PBEsol run on ZrTa3C4 in Pm-3m, no. 221 (remark: doubtful) finished: mean density of states in a window of roughly ±0.4 eV centred on E_F = 0.317 states/eV per atom